First-principles data

Calculations on hcp-Ru symmetric tilt GB, GB plane (20$\bar{2}$1), tilt axis [1$\bar{2}$10] with DFT (PBEsol) (remark: not checked against measurements) yield a work of separation into two free surfaces of 5.85 J m⁻².
With RPBE, we obtain for the Σ3 (111)[1-10] symmetric tilt grain boundary in fluorite CoSi2 (remark: not checked against measurements; may include another fault beside the boundary; a lower structure may exist; the cut leaves faces that lie above the crystal's plain ones) a work of separation into two free surfaces of 2.42 J m⁻².
Calculations on the (31$\bar{4}$1) twin in hcp Re with r2SCAN meta-GGA (remark: not checked against measurements) yield a work of separation into two free surfaces of 5.33 J m⁻².
Calculations on the Σ41 (540)[001] symmetric tilt grain boundary in fcc Au with DFT (PBEsol) (remark: not checked against measurements; may depend on the cell's size) yield a work of separation into two free surfaces of 2.16 J m⁻².
Calculations on fcc-Cu(111)/C/fcc-Cu(111) with an interfacial C areal density of 12 nm⁻² (written from bottom to top, close-packed rows parallel, upper lead a twin of the lower) with RPBE (remark: the same calculation in r2SCAN missed its lab check; an idealized interface; the parted faces rebuild; a lower structure may exist) yield a smallest work of separation among the possible fracture planes of 1.45 J m⁻².
With DFT (PBEsol), we obtain for the body-centred cubic W(110) / B / body-centred cubic W(110) stack with B at 12.3 × 10¹⁴ cm⁻² (bottom-up layer sequence, 0° between close-packed rows) (remark: the same calculation in r2SCAN missed its lab check; an idealized interface; the parted faces rebuild) a smallest work of separation among the possible fracture planes of 5.87 J m⁻².
Calculations on the Σ77 (8-23)[11-2] symmetric tilt grain boundary in CsCl-type IrAl with RPBE (remark: not checked against measurements) yield a work of separation into two free surfaces of 2.85 J m⁻².
Calculations on the Σ9 [1$\bar{1}$0] (111)/($\bar{1}$$\bar{1}$5) ATGB in fcc Rh with RPBE (remark: not checked against measurements) yield a work of separation into two free surfaces of 2.92 J m⁻².
With r2SCAN meta-GGA, we obtain for the Mo grain boundary (bcc, Σ25, symmetric tilt, rotation axis [001], plane (430)) (remark: not checked against measurements) a work of separation into two free surfaces of 4.78 J m⁻².
With RPBE, we obtain for the Σ9 (111)/(-1-15)[1-10] asymmetric tilt grain boundary in bcc Nb (remark: not checked against measurements; may depend on the cell's size) a work of separation into two free surfaces of 3.20 J m⁻².
With r2SCAN meta-GGA, we obtain for the Σ29 (730)[001] symmetric tilt grain boundary in fcc Al (remark: not checked against measurements) a work of separation into two free surfaces of 1.63 J m⁻².
Calculations on the Σ11 (332)[1-10] symmetric tilt grain boundary in rock-salt ZrN with DFT (PBEsol) (remark: not checked against measurements; a lower structure may exist; the cut leaves faces that lie above the crystal's plain ones) yield a work of separation into two free surfaces of 4.02 J m⁻².
Calculations on hcp-Hf symmetric tilt GB, GB plane (20$\bar{2}$1), tilt axis [1$\bar{2}$10] with r2SCAN meta-GGA (remark: not checked against measurements) yield a work of separation into two free surfaces of 3.41 J m⁻².
Calculations on the bcc Mo(110)/fcc Cu(111) interface with 2.6 O atoms/nm² (layers listed bottom to top, 11:14 commensurate supercell, up to 1.7% strain, close-packed directions misaligned by 4° between successive crystals) with DFT (PBEsol) (remark: the same calculation in r2SCAN missed its lab check; an idealized interface; the parted faces rebuild) yield a smallest work of separation among the possible fracture planes of 3.03 J m⁻².
Calculations on the Σ13 [001] STGB with a (320) boundary plane in FCC Ir with DFT (PBEsol) (remark: not checked against measurements) yield a work of separation into two free surfaces of 4.92 J m⁻².
With RPBE, we obtain for the Σ13 (320)[001] symmetric tilt grain boundary in rock-salt TiN (remark: not checked against measurements) a work of separation into two free surfaces of 1.41 J m⁻².